DFT results

PtPbPO6 (#149) was studied in DFT-HSE06, where its energy of formation equals -1.1 eV/atom.
Cu4PtAl5 (#123) was studied in DFT-HSE06 (remark: doubtful: it includes the strain energy of another functional's geometry), where its energy of formation equals -0.4 eV/atom.
Within DFT-r2SCAN, Y4SiSeS2 (#10) is found to have an energy of formation of -1.9 eV/atom.
Cu4ZnSn (F-43m) was studied in DFT-HSE06 (remark: doubtful: it includes the strain energy of another functional's geometry), where its energy of formation equals 0.0 eV/atom.
Within DFT (LDA), ordered MgS0.5Te0.5 (#122) (remark: doubtful: it includes the strain energy of another functional's geometry) is found to have an energy of formation of -1.1 eV/atom.
Within SevenNet-0 (machine-learned potential), Ca2ThS4 (#65) is found to have an energy of formation of -2.0 eV/atom.
Within DFT-PBEsol, ordered AlP0.4As0.4Sb0.2 (#119) is found to have an energy of formation of -0.4 eV/atom.
Mg2CdO3 (#131) was studied in LAK (remark: doubtful: it includes the strain energy of another functional's geometry), where its energy of formation equals -2.3 eV/atom.